First-principles data

## HfTiS4 in C2/m, sheet, 4 layers
r2SCAN+rVV10 results
CBM depth below vacuum: 5.79 eV

## CdClI, F_Cl defect in a sheet, 1 out of 12
HISS results
remark: doubtful
CBM depth below vacuum: 3.06 eV

## Cl2PtTe, V_Te× defect in a sheet, calculated in a cell of 32 atoms
PBEsol results
remark: doubtful
CBM depth below vacuum: 5.14 eV

## rubidium monouranate (Rb2UO4) in I4/mmm, tetragonal, (100) surface plane, 10.8 Å thin film
optB86b-vdW results
CBM depth below vacuum: 2.54 eV

## NaLuO2 in R-3m, (10-10) surface, 3.8 Å film
PBEsol results
CBM depth below vacuum: 2.89 eV

## manganese gold oxide (MnAuO3) in P2_1/m, monoclinic, (100) surface plane, 4.4 Å thin film
HISS results
remark: not the ground state
CBM depth below vacuum: 4.89 eV

## HgAsP in P3m1, (11-20) surface, 5.2 Å film
r²SCAN results
CBM depth below vacuum: 3.73 eV

## K-Cd-Bi compound K4CdBi2 in R-3m, rhombohedral, (11-20) surface plane, 6.1 Å thin film
PBEsol results
CBM depth below vacuum: 2.09 eV

## AsRhTe, (001) slab, approximately 12 Å thick
HSE06 results
CBM depth below vacuum: 4.55 eV

## Cs2SnBr4I2 in I4/mmm, (100) surface, 7.9 Å film
AM05 results
CBM depth below vacuum: 4.79 eV

## cesium hexafluoroaurate(V) (CsAuF6) in R-3, rhombohedral, (11-20) surface plane, 8.0 Å thin film
r²SCAN results
CBM depth below vacuum: 6.24 eV

## RbTmO2 in R-3m, (11-20) surface, 3.4 Å film
HSE06 results
remark: doubtful
CBM depth below vacuum: 1.22 eV

## BrSbSr2(11-20) slab in R-3m, rhombohedral, 7.1 Å thin film
r²SCAN results
CBM depth below vacuum: 2.88 eV

## InS3Sb in C2/m, monoclinic, ultrathin sheet, 2-layer-thick film
r2SCAN+D3(BJ)-ATM results
CBM depth below vacuum: 4.57 eV

## CaOCl, neutral O vacancy in a sheet, 24-atom cell
MS0 results
CBM depth below vacuum: 3.40 eV

## CuIn2PSe2(100) slab in I-4m2, tetragonal, 10.3 Å thin film
LDA results
CBM depth below vacuum: 4.74 eV

## cadmium mercury sulfide (Cd2HgS3) in Cmc2_1, orthorhombic, (100) surface plane, 6.2 Å thin film
PBEsol+D3 results
CBM depth below vacuum: 4.11 eV

## silver aluminium diselenide (AgAlSe2) in R-3m, rhombohedral, (11-20) surface plane, 5.6 Å thin film
TM results
CBM depth below vacuum: 4.30 eV

## barium scandium gold selenide (BaScAuSe3) in P2_1/m, monoclinic, (010) surface plane, 4.1 Å thin film
r2SCAN+SOC results
CBM depth below vacuum: 3.44 eV

## Mg6S5Se in C2/m, (010) surface, 11.1 Å film
PBEsol results
CBM depth below vacuum: 3.39 eV

## H3NaO2 in Pbca, orthorhombic, ultrathin sheet, 2-layer-thick film
r2SCAN+D3(BJ) results
CBM depth below vacuum: 0.88 eV

## Ge5Si(001) slab in P2_1/m, monoclinic, 9.7 Å layer with hydrogen surface passivation
r²SCAN results
CBM depth below vacuum: 3.62 eV

## AsCuSSi(11-20) slab in R3m, rhombohedral, 3.8 Å thin film
PBEsol results
CBM depth below vacuum: 4.13 eV

## MoSeTe3W in Pmn2_1, orthorhombic, ultrathin sheet, 2-layer-thick film
SCAN results
remark: doubtful
CBM depth below vacuum: 4.22 eV